Calculated properties

We ran DFT (r2SCAN) on an O atom (bonded to 2 Ga and 1 Zn; 2.28 Å from the defect) at an O vacancy with one H 2.2 Å away (charge -1; as H on metal; the missing O was bonded to 1 Ga and 3 Zn; the metals nearest to the vacant site are Zn at 1.5 Å, Zn at 1.9 Å, Zn at 2.1 Å, Ga at 2.3 Å and Ga at 3.4 Å) in amorphous GaZnO_x (Ga/Zn = 1/1) (remark: such values missed their lab check; a learned potential made the glass; the structure isn't a minimum in HSE06; metals trap two of the electrons) and found that its ¹⁷O QCC (C_Q) is 4.65 MHz and its quadrupole asymmetry parameter η is 0.78.
We ran LAK on r2SCAN geometries on an O atom (bonded to 2 Ga and 2 Zn at 1.90 to 2.15 Å) in amorphous multicomponent oxide with In, Ga and Zn cations in a mole ratio of 2:3:1 (defect-free, melt-quenched sample 8) (remark: such values missed their lab check; a learned potential made the glass; the sign means little, as η is near 1) and found that its ¹⁷O QCC (C_Q) is -2.30 MHz.